{"compound": "MgPb3TeS2Se", "space_group": "P1", "system": "at 1 GPa", "method": "HSE06", "calculated energy gap [eV]": 1.0}
{"compound": "HfRh2P2", "space_group": "P-3m1", "system": "in the HfCo2P2 lattice", "method": "LDA", "calculated energy gap [eV]": 0.0}
{"compound": "Sc3Ru2Ga", "space_group": "P4/mmm", "system": "-1% (001) biaxial strain", "method": "TM", "calculated energy gap [eV]": 0.0}
{"compound": "Pb3P2Se6", "space_group": "P-3", "system": "+2% strain along [1-100], no Poisson relaxation", "method": "r2SCAN", "calculated energy gap [eV]": 1.0}
{"compound": "TiMnTe8", "space_group": "P422", "method": "HSE06", "calculated energy gap [eV]": 0.0}
{"compound": "WMo7", "space_group": "Fm-3m", "method": "rVV10", "calculated energy gap [eV]": 0.0}
{"compound": "beta-cristobalite silicon(IV) oxide", "space_group": "I-42d", "system": "+2.4% (100) biaxial strain", "method": "HSE06", "calculated energy gap [eV]": 7.3, "measured": "unstrained SiO2 (amorphous, fused silica): band gap 9.0 eV (298 K)"}
{"compound": "TaTi3Si4C8", "space_group": "R3m", "method": "r²SCAN+SOC", "calculated energy gap [eV]": 0.0}
{"compound": "TaW7", "space_group": "P4/mmm", "system": "-1% (100) biaxial strain", "method": "LDA", "calculated energy gap [eV]": 0.0}
{"compound": "BaSrO2", "space_group": "P4/mmm", "method": "HSE06", "calculated energy gap [eV]": 3.6}
{"compound": "matlockite-type BaFI", "space_group": "P4/nmm", "method": "LDA", "calculated energy gap [eV]": 3.7}
{"compound": "cubic lanthanum manganese oxide", "method": "HSE06", "calculated energy gap [eV]": 0.0, "measured": "LaMnO3 (Pnma): band gap 1.1 eV (approximate, p-type)"}
{"compound": "RbSmO2", "space_group": "R-3m", "system": "-1.5% uniaxial strain parallel to [0001]", "method": "HSE06", "calculated energy gap [eV]": 0.0}
{"compound": "Li3NbS2Se2", "space_group": "Cmm2", "method": "HSE06", "calculated energy gap [eV]": 3.4}
{"compound": "D019 MoIr3", "system": "-1.5% (0001) biaxial strain", "method": "PBEsol", "calculated energy gap [eV]": 0.0}
{"compound": "MnFe2Ni", "space_group": "P4/mmm", "system": "-1.6% biaxial strain in the (001) plane", "method": "OFR2", "remark": "doubtful", "calculated energy gap [eV]": 0.0}
{"compound": "Pd4Co4Si3Ge", "space_group": "I4mm", "system": "in the Pd4Pt4Si3Ge lattice", "method": "r2SCAN", "calculated energy gap [eV]": 0.0}
{"compound": "AuBiCo6In4", "space_group": "P3m1", "method": "PBEsol+DMFT", "calculated energy gap [eV]": 0.0}
{"compound": "Ba3Fe2CuO8", "space_group": "Pmmm", "method": "HSE06", "calculated energy gap [eV]": 0.0}
{"compound": "SnHg5SeTe5", "space_group": "Pm", "method": "r2SCAN", "calculated energy gap [eV]": 0.0}
{"compound": "Y3Al3In2N8", "space_group": "P2/m", "method": "LAK", "calculated energy gap [eV]": 2.6}
{"compound": "Zr4TaN4", "space_group": "I4/m", "system": "+2% (001) biaxial strain", "method": "r2SCAN", "calculated energy gap [eV]": 0.0}
{"compound": "ZrRuCoGe", "space_group": "F-43m", "method": "PBEsol+SOC", "calculated energy gap [eV]": 0.0}
{"compound": "EuNiSn3", "space_group": "I4mm", "system": "+1.6% (001) biaxial strain", "method": "r2SCAN", "calculated energy gap [eV]": 0.0}